Q: What does PBE0-D3(BJ)//ωB97X-D3(BJ) give for the gas-phase ion-pair formation e⁻ + GaMe2(OiPr) → GaMe2⁺ + OiPr⁻ + e⁻ (remark: not checked against measurements)?
A: The 0 K thermochemical threshold energy is 8.23 eV.